{"compound": "La3GaN4", "space_group": "Pm-3m", "method": "DFT-PBEsol", "bulk modulus K [GPa]": 130}